Relaxed structures from a DFT study of interstitial C near the interface of SiO2 on the polar faces of 4H-SiC (model 3)

They can include metastable forms and reference structures, such as a clean host or a free molecule. Learned potentials proposed many of the starting structures, and made any amorphous part.

A periodic cell (C92H8O62Si119, charge +1, net moment 1 μB), relaxed in r2SCAN:
281
Lattice="11.0972 0 0 -0.4268 11.089 0 -0.2774 0.1456 26.3739" pbc="T T T"
C 10.166 3.13 0.404
C 7.962 0.802 0.458
Si 9.791 1.304 0.544
C 0.092 0.031 0.564
C 7.134 3.772 0.615
C 4.124 4.51 0.586
C 3.277 7.501 0.57
C 5.518 9.671 0.631
C 5.028 1.54 0.682
C 1.979 2.196 0.698
C 1.164 5.246 0.721
C 6.32 6.726 0.73
C 9.304 5.992 0.764
C 0.336 8.193 0.782
C 8.52 9.006 0.781
C 2.432 10.42 0.816
Si 6.748 2.045 1.245
Si 3.725 2.77 1.218
Si 0.726 3.506 1.245
Si 8.858 4.248 1.228
Si 2.874 5.758 1.248
Si 5.854 4.995 1.267
Si 8.034 7.225 1.317
Si 5.019 7.961 1.266
Si 7.195 10.219 1.306
Si 4.203 10.898 1.266
Si -0.099 6.473 1.351
Si 2.035 8.669 1.359
Si 10.227 9.476 1.368
Si 1.616 0.57 1.557
C 9.746 1.196 2.285
C 3.73 2.767 3.146
C 6.759 2.024 3.165
C 0.741 3.496 3.174
C 8.877 4.226 3.158
C 5.871 4.985 3.163
C 2.892 5.742 3.16
C -0.088 6.465 3.234
C 8.027 7.228 3.206
C 5.016 7.953 3.17
C 2.043 8.681 3.247
C 7.182 10.184 3.208
C 4.182 10.897 3.182
C 10.181 9.448 3.266
C 1.603 0.557 3.368
C 9.744 1.257 3.591
Si 6.313 0.304 3.842
Si 5.444 3.262 3.797
Si 2.468 4.015 3.802
Si 10.576 4.741 3.84
Si 7.587 5.485 3.805
Si 4.595 6.223 3.812
Si 6.724 8.439 3.827
Si 3.751 9.175 3.85
Si 3.353 1.05 3.865
Si 8.38 2.599 3.916
Si 1.619 6.954 3.861
Si 9.739 7.698 3.864
Si 0.773 9.896 3.942
Si 0.421 1.848 3.998
Si 8.856 10.552 3.985
C 6.314 0.293 5.737
C 5.45 3.254 5.701
C 2.464 4.002 5.713
C 10.581 4.733 5.74
C 7.591 5.474 5.709
C 4.597 6.216 5.71
C 6.726 8.428 5.726
C 3.748 9.173 5.745
C 3.335 1.042 5.755
C 0.354 1.792 5.839
C 8.43 2.523 5.777
C 1.62 6.953 5.752
C 9.731 7.693 5.758
C 0.765 9.905 5.816
C 8.866 10.607 5.839
Si 5.875 4.984 6.339
Si 1.635 0.543 6.434
Si 9.721 1.274 6.414
Si 6.713 2.019 6.371
Si 3.746 2.773 6.36
Si 0.773 3.53 6.41
Si 8.874 4.259 6.375
Si 2.897 5.723 6.368
Si -0.084 6.463 6.386
Si 8.016 7.201 6.361
Si 5.02 7.934 6.367
Si 2.05 8.669 6.411
Si 10.16 9.395 6.447
Si 7.147 10.134 6.405
Si 4.179 10.891 6.382
C 6.722 2.016 8.242
C 3.739 2.77 8.242
C 8.88 4.251 8.246
C 5.871 4.983 8.225
C 8.021 7.201 8.245
C 1.616 0.548 8.313
C 9.722 1.278 8.274
C 0.77 3.518 8.286
C 2.89 5.721 8.258
C -0.082 6.473 8.276
C 5.017 7.93 8.254
C 2.043 8.672 8.298
C 10.158 9.41 8.322
C 7.154 10.134 8.277
C 4.167 10.889 8.262
Si 7.16 3.753 8.844
Si 8.009 0.778 8.88
Si 5.004 1.533 8.882
Si 2.049 2.282 8.931
Si 10.153 3.004 8.891
Si 4.16 4.487 8.888
Si 1.189 5.242 8.924
Si 9.307 5.982 8.891
Si 6.314 6.71 8.871
Si 3.315 7.435 8.926
Si 8.448 8.91 8.935
Si 5.444 9.652 8.899
Si 2.467 10.396 8.931
Si 10.998 0.052 8.95
Si 0.341 8.189 8.961
C 8.005 0.768 10.745
C 7.164 3.753 10.703
C 6.321 6.713 10.748
C 4.995 1.532 10.761
C 2.049 2.288 10.833
C 10.152 2.992 10.763
C 4.15 4.487 10.781
C 1.181 5.242 10.819
C 9.322 5.983 10.772
C 3.303 7.43 10.834
C 8.458 8.902 10.842
C 5.442 9.647 10.778
C 2.459 10.402 10.819
C -0.111 0.063 10.853
C 0.342 8.206 10.875
Si 6.723 2.021 11.296
Si 8.882 4.246 11.322
Si 5.877 4.984 11.317
Si 9.669 1.291 11.442
Si 0.744 3.515 11.424
Si 8.026 7.157 11.449
Si 5.026 7.916 11.402
Si 7.155 10.134 11.4
Si 4.173 10.889 11.405
Si 1.611 0.558 11.453
Si 3.764 2.779 11.479
Si 2.877 5.701 11.485
Si -0.082 6.477 11.478
Si 2.055 8.694 11.505
Si 10.153 9.434 11.53
C 6.717 2 13.103
C 8.906 4.256 13.14
C 5.858 4.989 13.132
C 1.609 0.591 13.331
C 0.712 3.52 13.3
C 5.029 7.883 13.273
C 7.141 10.111 13.271
C 4.191 10.885 13.283
C 9.615 1.301 13.363
C 2.867 5.679 13.441
C -0.061 6.488 13.393
C 8.029 7.112 13.374
C 2.083 8.724 13.436
C 3.794 2.785 13.456
C 10.157 9.461 13.488
Si 6.324 0.334 13.781
Si 3.363 1.027 13.929
Si 0.242 1.798 13.855
Si 8.285 2.656 13.873
Si 5.649 3.303 13.903
Si 10.514 4.76 13.895
Si 7.538 5.268 13.894
Si 4.633 6.141 13.875
Si 6.741 8.353 13.858
Si 1.652 6.998 14.045
Si 9.717 7.684 14.03
Si 3.856 9.163 13.975
Si 8.78 10.662 14.01
Si 2.39 3.918 14.053
Si 0.809 9.995 14.079
C 7.165 3.732 15.12
O 6.44 0.55 15.395
O 0.094 1.87 15.466
O 10.206 4.82 15.522
O 4.849 5.939 15.486
H 9.703 7.651 15.512
O 6.7 8.251 15.483
O 3.424 0.849 15.551
O 4.223 9.147 15.606
O 8.456 10.675 15.642
O 2.051 3.642 15.686
O 1.773 7.2 15.68
O 1.013 10.247 15.723
H 7.17 3.727 16.206
Si 1.016 2.652 16.535
Si 5.543 8.746 16.508
Si 7.105 11.099 16.458
Si 2.399 0.172 16.603
Si 10.505 4.879 17.108
Si 4.698 6.046 17.083
Si 1.855 6.757 17.236
O 1.708 1.45 17.35
O 6.297 9.95 17.292
O 7.902 1.21 17.453
O 0.004 3.432 17.526
O 0.571 5.883 17.504
O 3.163 5.866 17.499
O 5.196 7.534 17.518
O 5.5 4.863 17.81
O 2.722 10.53 17.817
O 9.305 5.482 18.019
O 1.82 7.857 18.421
Si 7.588 1.666 18.947
O 7.021 3.174 19.013
Si 5.709 4.096 19.213
Si 9.613 6.265 19.433
O 10.492 7.645 19.419
Si 2.564 10.528 19.428
O 4.451 3.167 19.635
O 6.526 0.668 19.675
Si 0.892 8.221 19.711
O 8.987 1.612 19.764
O 1.135 9.833 19.833
O 3.81 9.606 19.922
O 8.163 6.67 19.998
O 3.053 0.93 20.076
O 10.408 5.167 20.346
O 5.972 5.201 20.363
O 5.858 7.857 20.481
Si 3.843 2.169 20.768
Si 6.758 6.55 20.772
Si 4.761 8.915 21.027
O 1.338 7.625 21.165
Si 6.273 0.575 21.284
Si 9.039 1.695 21.365
O 5.033 1.53 21.67
O 5.577 10.134 21.738
O 2.926 3.031 21.779
O 9.37 3.194 21.826
Si 10.339 4.483 21.804
O 10.142 0.688 21.973
O 7.61 1.188 21.977
O 3.806 8.104 22.042
O 2.761 5.685 22.085
Si 2.449 7.266 22.283
O 0.671 4.103 22.431
O 7.104 6.421 22.357
Si 2.271 4.239 22.618
O 9.645 5.557 22.773
O 8.767 9.654 23.23
Si 8.257 6.021 23.401
Si 9.526 11.074 23.399
O 1.996 7.59 23.851
O -0.083 11.047 24.039
O 2.666 4.199 24.212
O 8.689 7.295 24.28
O 9.016 0.832 24.436
Si 8.081 8.755 24.389
O 7.121 2.475 24.509
O 7.743 4.96 24.483
O 6.475 8.648 24.503
O 5.859 11.112 24.506
O 5.245 4.13 24.575
O 3.96 9.092 24.647
O 4.071 6.407 24.744
Si 7.48 1.006 24.998
Si 3.155 7.729 25.026
Si 6.736 3.896 25.127
Si 3.891 4.827 25.086
Si 5.37 9.683 25.133
Si 0.962 0.366 25.458
O 1.464 1.947 25.645
H 9.993 3.649 25.75
O 1.851 10.512 25.737
O 8.573 9.442 25.76
H 4.746 1.664 25.956
H 0.84 5.411 25.995
H 9.069 6.177 26.048
H 6.065 6.871 26.009
H 0.057 8.345 26.058

A periodic cell (C92H8O62Si119, charge +1, net moment 1 μB), relaxed in r2SCAN:
281
Lattice="11.0972 0 0 -0.4268 11.089 0 -0.2774 0.1456 26.3739" pbc="T T T"
C 10.166 3.131 0.402
C 7.961 0.802 0.457
Si 9.79 1.305 0.543
C 0.091 0.032 0.565
C 7.133 3.772 0.615
C 4.123 4.51 0.587
C 3.277 7.501 0.57
C 5.517 9.672 0.631
C 5.028 1.541 0.682
C 1.979 2.196 0.698
C 1.164 5.247 0.721
C 6.319 6.727 0.73
C 9.304 5.992 0.764
C 0.336 8.194 0.783
C 8.519 9.006 0.781
C 2.431 10.42 0.817
Si 6.747 2.045 1.245
Si 3.724 2.77 1.218
Si 0.725 3.506 1.245
Si 8.857 4.248 1.227
Si 2.874 5.758 1.249
Si 5.854 4.995 1.267
Si 8.034 7.225 1.317
Si 5.019 7.961 1.266
Si 7.195 10.22 1.305
Si 4.202 10.898 1.266
Si -0.099 6.474 1.351
Si 2.035 8.669 1.359
Si 10.227 9.477 1.368
Si 1.615 0.571 1.558
C 9.747 1.203 2.284
C 3.73 2.767 3.146
C 6.759 2.024 3.165
C 0.741 3.496 3.174
C 8.877 4.226 3.158
C 5.871 4.985 3.163
C 2.891 5.742 3.16
C -0.088 6.465 3.234
C 8.027 7.228 3.205
C 5.016 7.953 3.17
C 2.043 8.681 3.247
C 7.182 10.184 3.208
C 4.182 10.897 3.182
C 10.181 9.448 3.266
C 1.603 0.557 3.368
C 9.746 1.257 3.591
Si 6.313 0.304 3.842
Si 5.444 3.263 3.797
Si 2.467 4.015 3.802
Si 10.576 4.741 3.84
Si 7.587 5.485 3.805
Si 4.594 6.223 3.812
Si 6.724 8.439 3.827
Si 3.75 9.175 3.85
Si 3.353 1.05 3.865
Si 8.38 2.599 3.915
Si 1.619 6.954 3.862
Si 9.739 7.698 3.864
Si 0.773 9.896 3.942
Si 0.421 1.848 3.999
Si 8.856 10.552 3.985
C 6.314 0.293 5.737
C 5.45 3.254 5.701
C 2.465 4.002 5.713
C 10.581 4.733 5.74
C 7.591 5.474 5.709
C 4.597 6.216 5.71
C 6.726 8.428 5.726
C 3.747 9.173 5.745
C 3.335 1.042 5.755
C 0.355 1.792 5.84
C 8.43 2.523 5.776
C 1.62 6.953 5.753
C 9.731 7.693 5.758
C 0.765 9.905 5.816
C 8.866 10.607 5.839
Si 5.875 4.984 6.339
Si 1.635 0.543 6.434
Si 9.722 1.274 6.414
Si 6.713 2.019 6.371
Si 3.746 2.773 6.36
Si 0.773 3.53 6.411
Si 8.875 4.259 6.375
Si 2.897 5.723 6.368
Si -0.084 6.463 6.386
Si 8.016 7.201 6.361
Si 5.02 7.934 6.367
Si 2.05 8.669 6.411
Si 10.16 9.395 6.447
Si 7.147 10.134 6.405
Si 4.179 10.891 6.382
C 6.722 2.016 8.241
C 3.739 2.77 8.242
C 8.88 4.251 8.245
C 5.871 4.983 8.225
C 8.021 7.201 8.245
C 1.616 0.548 8.313
C 9.723 1.278 8.274
C 0.77 3.518 8.286
C 2.891 5.721 8.258
C -0.082 6.472 8.276
C 5.017 7.93 8.254
C 2.043 8.672 8.298
C 10.158 9.41 8.322
C 7.154 10.134 8.277
C 4.167 10.889 8.262
Si 7.16 3.753 8.844
Si 8.01 0.778 8.88
Si 5.005 1.533 8.882
Si 2.049 2.282 8.931
Si 10.153 3.004 8.891
Si 4.16 4.487 8.888
Si 1.19 5.242 8.924
Si 9.307 5.982 8.891
Si 6.314 6.71 8.871
Si 3.315 7.434 8.926
Si 8.448 8.91 8.935
Si 5.444 9.652 8.899
Si 2.467 10.396 8.931
Si 10.998 0.052 8.95
Si 0.341 8.189 8.961
C 8.005 0.767 10.745
C 7.164 3.753 10.703
C 6.321 6.712 10.748
C 4.995 1.532 10.761
C 2.049 2.287 10.833
C 10.152 2.992 10.763
C 4.15 4.487 10.781
C 1.181 5.242 10.819
C 9.322 5.983 10.772
C 3.303 7.43 10.834
C 8.458 8.902 10.842
C 5.442 9.646 10.778
C 2.459 10.402 10.819
C -0.111 0.063 10.853
C 0.342 8.206 10.875
Si 6.723 2.021 11.296
Si 8.882 4.246 11.322
Si 5.877 4.984 11.317
Si 9.669 1.291 11.442
Si 0.744 3.515 11.424
Si 8.026 7.156 11.449
Si 5.026 7.915 11.402
Si 7.155 10.134 11.4
Si 4.173 10.889 11.405
Si 1.611 0.558 11.453
Si 3.764 2.779 11.479
Si 2.877 5.701 11.485
Si -0.082 6.477 11.478
Si 2.055 8.694 11.505
Si 10.153 9.434 11.53
C 6.717 2 13.103
C 8.906 4.256 13.14
C 5.858 4.989 13.132
C 1.609 0.591 13.331
C 0.712 3.52 13.3
C 5.03 7.883 13.273
C 7.141 10.111 13.271
C 4.191 10.885 13.283
C 9.615 1.301 13.363
C 2.868 5.679 13.441
C -0.061 6.488 13.393
C 8.029 7.112 13.374
C 2.083 8.723 13.437
C 3.794 2.785 13.456
C 10.157 9.461 13.488
Si 6.323 0.334 13.78
Si 3.363 1.027 13.929
Si 0.242 1.797 13.855
Si 8.285 2.656 13.873
Si 5.649 3.303 13.902
Si 10.515 4.76 13.895
Si 7.538 5.267 13.894
Si 4.634 6.141 13.875
Si 6.741 8.353 13.858
Si 1.652 6.998 14.045
Si 9.717 7.684 14.03
Si 3.856 9.163 13.975
Si 8.779 10.662 14.01
Si 2.39 3.918 14.054
Si 0.809 9.995 14.079
C 7.165 3.732 15.12
O 6.439 0.549 15.395
O 0.094 1.87 15.466
O 10.207 4.82 15.522
O 4.849 5.938 15.486
H 9.703 7.651 15.512
O 6.7 8.251 15.483
O 3.424 0.848 15.551
O 4.223 9.147 15.606
O 8.456 10.675 15.643
O 2.051 3.642 15.686
O 1.773 7.199 15.68
O 1.013 10.247 15.723
H 7.171 3.727 16.206
Si 1.016 2.651 16.535
Si 5.544 8.745 16.508
Si 7.104 11.099 16.458
Si 2.399 0.171 16.603
Si 10.506 4.879 17.108
Si 4.698 6.046 17.084
Si 1.855 6.757 17.236
O 1.707 1.45 17.35
O 6.297 9.95 17.292
O 7.899 1.212 17.452
O 0.004 3.431 17.526
O 0.573 5.882 17.505
O 3.164 5.866 17.499
O 5.197 7.533 17.518
O 5.501 4.863 17.811
O 2.722 10.53 17.817
O 9.306 5.483 18.018
O 1.821 7.856 18.421
Si 7.587 1.666 18.947
O 7.022 3.175 19.015
Si 5.71 4.096 19.214
Si 9.613 6.266 19.432
O 10.492 7.646 19.418
Si 2.564 10.529 19.428
O 4.451 3.167 19.635
O 6.524 0.669 19.675
Si 0.892 8.222 19.71
O 8.986 1.609 19.763
O 1.134 9.833 19.832
O 3.809 9.607 19.922
O 8.162 6.672 19.996
O 3.052 0.931 20.076
O 10.407 5.17 20.347
O 5.972 5.202 20.363
O 5.857 7.857 20.48
Si 3.842 2.169 20.768
Si 6.758 6.552 20.771
Si 4.76 8.915 21.026
O 1.337 7.626 21.165
Si 6.272 0.575 21.284
Si 9.038 1.694 21.364
O 5.032 1.529 21.67
O 5.576 10.134 21.738
O 2.925 3.032 21.778
O 9.369 3.193 21.822
Si 10.338 4.483 21.804
O 10.142 0.688 21.973
O 7.609 1.188 21.976
O 3.806 8.104 22.041
O 2.76 5.685 22.085
Si 2.448 7.266 22.283
O 0.67 4.103 22.43
O 7.105 6.424 22.355
Si 2.27 4.239 22.617
O 9.643 5.554 22.776
O 8.767 9.653 23.229
Si 8.255 6.021 23.401
Si 9.526 11.073 23.399
O 1.996 7.59 23.851
O -0.083 11.047 24.039
O 2.664 4.2 24.211
O 8.69 7.295 24.281
O 9.015 0.831 24.435
Si 8.082 8.755 24.389
O 7.122 2.476 24.508
O 7.737 4.963 24.483
O 6.476 8.649 24.504
O 5.858 11.112 24.506
O 5.242 4.127 24.576
O 3.96 9.091 24.647
O 4.07 6.406 24.744
Si 7.48 1.007 24.997
Si 3.155 7.728 25.026
Si 6.734 3.896 25.127
Si 3.89 4.826 25.086
Si 5.37 9.683 25.133
Si 0.961 0.366 25.459
O 1.463 1.947 25.645
H 9.993 3.652 25.748
O 1.85 10.512 25.738
O 8.574 9.442 25.76
H 4.745 1.664 25.956
H 0.839 5.412 25.995
H 9.07 6.177 26.049
H 6.065 6.872 26.008
H 0.057 8.345 26.058

A periodic cell (C92H8O62Si119, charge +1, net moment 1 μB), relaxed in r2SCAN:
281
Lattice="11.0972 0 0 -0.4268 11.089 0 -0.2774 0.1456 26.3739" pbc="T T T"
C 7.976 0.82 0.54
C 10.154 3.171 0.468
C 7.119 3.791 0.63
C 4.112 4.523 0.588
C 3.268 7.515 0.576
C 5.51 9.681 0.65
C 0.025 0.109 0.7
C 4.998 1.549 0.659
C 1.956 2.214 0.72
C 1.156 5.266 0.729
C 6.308 6.74 0.739
Si 9.752 1.409 0.825
C 9.291 6.034 0.755
C 0.323 8.218 0.789
C 8.507 9.024 0.796
C 2.404 10.434 0.824
Si 6.701 2.058 1.246
Si 3.704 2.782 1.214
Si 8.839 4.305 1.226
Si 0.722 3.532 1.273
Si 5.838 5.011 1.274
Si 2.866 5.772 1.251
Si 8.02 7.249 1.324
Si 5.008 7.972 1.276
Si 7.183 10.228 1.329
Si 4.186 10.906 1.26
Si -0.11 6.493 1.351
Si 2.025 8.681 1.366
Si 10.214 9.493 1.392
Si 1.621 0.582 1.592
C 9.375 1.671 2.632
C 3.697 2.775 3.145
C 8.839 4.301 3.149
C 6.625 2.045 3.154
C 0.73 3.475 3.192
C 5.848 5.001 3.17
C 2.882 5.74 3.163
C -0.093 6.446 3.235
C 8.014 7.249 3.213
C 5.011 7.957 3.178
C 7.192 10.196 3.227
C 4.201 10.885 3.178
C 2.048 8.663 3.253
C 10.2 9.402 3.282
C 1.709 0.511 3.387
C 10.043 0.989 3.539
Si 6.307 0.307 3.844
Si 8.25 2.652 3.775
Si 5.383 3.287 3.803
Si 2.45 4.017 3.808
Si 10.559 4.725 3.845
Si 7.556 5.52 3.813
Si 4.579 6.231 3.819
Si 6.713 8.448 3.839
Si 3.405 1.042 3.874
Si 1.613 6.944 3.865
Si 9.737 7.669 3.876
Si 3.749 9.173 3.854
Si 0.542 1.782 3.989
Si 0.794 9.874 3.951
Si 8.87 10.473 4.022
C 6.312 0.287 5.736
C 8.438 2.5 5.663
C 5.44 3.258 5.702
C 2.462 3.999 5.717
C 10.577 4.725 5.738
C 7.58 5.473 5.71
C 4.588 6.217 5.716
C 6.72 8.423 5.735
C 3.744 9.171 5.749
C 3.347 1.04 5.763
C 0.366 1.783 5.826
C 1.614 6.947 5.756
C 9.727 7.679 5.766
C 0.765 9.896 5.823
C 8.862 10.583 5.854
Si 6.721 2.017 6.339
Si 8.867 4.238 6.34
Si 5.867 4.984 6.343
Si 1.642 0.534 6.434
Si 9.721 1.267 6.363
Si 3.745 2.772 6.368
Si 0.771 3.523 6.405
Si 2.892 5.719 6.373
Si -0.088 6.452 6.39
Si 8.01 7.194 6.368
Si 5.013 7.931 6.373
Si 2.049 8.661 6.417
Si 7.139 10.126 6.413
Si 4.181 10.887 6.389
Si 10.163 9.379 6.457
C 9.719 1.276 8.24
C 6.728 2.015 8.217
C 3.737 2.768 8.245
C 8.873 4.237 8.22
C 5.867 4.981 8.226
C 8.017 7.195 8.248
C 1.616 0.544 8.311
C 0.768 3.511 8.281
C 2.887 5.717 8.262
C -0.085 6.464 8.277
C 5.013 7.926 8.259
C 2.042 8.666 8.302
C 10.157 9.402 8.326
C 7.15 10.129 8.281
C 4.168 10.884 8.266
Si 7.158 3.748 8.833
Si 10.993 0.05 8.938
Si 8.011 0.777 8.866
Si 5.008 1.531 8.873
Si 2.048 2.277 8.93
Si 10.149 2.997 8.876
Si 4.157 4.484 8.891
Si 1.187 5.234 8.924
Si 9.303 5.97 8.882
Si 6.311 6.705 8.873
Si 3.312 7.429 8.93
Si 8.446 8.904 8.937
Si 5.442 9.647 8.904
Si 2.466 10.39 8.933
Si 0.34 8.182 8.965
C 8.005 0.765 10.734
C 7.163 3.749 10.694
C 6.319 6.708 10.748
C -0.114 0.06 10.844
C 4.997 1.529 10.754
C 2.048 2.283 10.831
C 10.149 2.986 10.752
C 4.148 4.484 10.781
C 1.179 5.237 10.818
C 9.319 5.975 10.765
C 3.301 7.426 10.836
C 8.456 8.897 10.842
C 5.441 9.642 10.78
C 2.457 10.398 10.819
C 0.341 8.201 10.876
Si 6.724 2.017 11.289
Si 8.88 4.24 11.316
Si 5.876 4.979 11.315
Si 1.608 0.554 11.449
Si 9.667 1.288 11.435
Si 0.741 3.51 11.42
Si 8.024 7.15 11.447
Si 5.024 7.911 11.404
Si 7.155 10.132 11.397
Si 4.172 10.886 11.403
Si 3.764 2.775 11.476
Si 2.875 5.696 11.486
Si -0.085 6.471 11.475
Si 2.053 8.69 11.507
Si 10.151 9.431 11.527
C 6.717 1.996 13.097
C 8.905 4.251 13.135
C 5.857 4.985 13.129
C 1.607 0.587 13.329
C 0.709 3.516 13.296
C 5.029 7.879 13.274
C 7.141 10.108 13.268
C 4.19 10.883 13.281
C 9.614 1.298 13.356
C 2.866 5.675 13.441
C -0.063 6.484 13.391
C 8.029 7.107 13.371
C 2.083 8.72 13.437
C 3.793 2.781 13.452
C 10.156 9.459 13.485
Si 6.323 0.332 13.779
Si 3.361 1.024 13.927
Si 0.24 1.794 13.851
Si 8.284 2.652 13.867
Si 5.649 3.299 13.899
Si 10.513 4.756 13.894
Si 7.537 5.263 13.891
Si 4.633 6.137 13.874
Si 6.741 8.35 13.856
Si 1.651 6.994 14.045
Si 9.716 7.681 14.027
Si 3.856 9.161 13.975
Si 8.779 10.66 14.008
Si 2.388 3.913 14.051
Si 0.808 9.992 14.079
C 7.165 3.727 15.116
O 6.442 0.552 15.393
O 3.422 0.847 15.549
O 0.089 1.867 15.462
O 10.204 4.821 15.521
O 4.851 5.936 15.484
H 9.703 7.65 15.51
O 6.702 8.251 15.481
O 4.224 9.146 15.605
O 8.456 10.677 15.64
O 2.047 3.638 15.682
O 1.772 7.197 15.679
O 1.014 10.244 15.722
H 7.171 3.721 16.201
Si 1.01 2.649 16.532
Si 5.546 8.745 16.506
Si 7.106 11.101 16.459
Si 2.398 0.17 16.603
Si 10.504 4.881 17.108
Si 4.701 6.045 17.082
Si 1.857 6.755 17.236
O 1.702 1.448 17.346
O 6.298 9.951 17.29
O 7.902 1.21 17.457
O -0.001 3.43 17.523
O 0.575 5.878 17.504
O 3.167 5.866 17.497
O 5.2 7.532 17.517
O 5.506 4.861 17.806
O 2.726 10.534 17.818
O 9.307 5.489 18.019
O 1.823 7.856 18.419
Si 7.593 1.667 18.953
O 7.028 3.177 19.016
Si 5.715 4.099 19.213
Si 9.613 6.273 19.434
O 10.496 7.651 19.417
Si 2.568 10.536 19.43
O 4.456 3.171 19.634
O 6.527 0.672 19.68
Si 0.896 8.226 19.709
O 8.991 1.61 19.769
O 1.139 9.837 19.829
O 3.815 9.617 19.928
O 8.163 6.681 19.999
O 3.053 0.939 20.074
O 10.408 5.177 20.349
O 5.974 5.21 20.357
O 5.859 7.866 20.492
Si 3.843 2.177 20.768
Si 6.759 6.558 20.775
Si 4.764 8.928 21.036
O 1.342 7.633 21.165
Si 6.275 0.587 21.29
Si 9.043 1.699 21.372
O 5.029 1.537 21.673
O 5.579 10.147 21.75
O 2.927 3.046 21.775
O 9.379 3.199 21.825
Si 10.341 4.493 21.807
O 10.138 0.686 21.988
O 7.607 1.21 21.979
O 2.767 5.699 22.093
O 3.806 8.121 22.052
Si 2.45 7.279 22.288
O 0.675 4.119 22.432
O 7.103 6.417 22.359
Si 2.275 4.251 22.618
O 9.645 5.565 22.778
O 8.737 9.658 23.235
Si 8.255 6.023 23.406
Si 9.497 11.077 23.415
O 1.994 7.607 23.854
O -0.135 11.038 24.097
O 2.668 4.208 24.213
O 8.676 7.301 24.286
O 9.001 0.844 24.437
Si 8.066 8.761 24.403
O 7.749 4.956 24.488
O 6.46 8.647 24.523
O 7.106 2.47 24.573
O 5.247 4.154 24.577
O 5.885 11.123 24.569
O 3.947 9.123 24.67
O 4.065 6.427 24.75
Si 3.149 7.749 25.032
Si 7.514 1.013 25.064
Si 6.731 3.909 25.143
Si 3.889 4.845 25.087
Si 5.368 9.693 25.156
Si 0.857 0.394 25.526
O 1.401 1.965 25.677
H 9.995 3.581 25.783
O 8.565 9.453 25.773
O 1.758 10.533 25.766
H 4.699 1.667 25.934
H 0.83 5.409 26.003
H 9.059 6.231 26.041
H 6.055 6.885 26.018
H 0.046 8.369 26.064
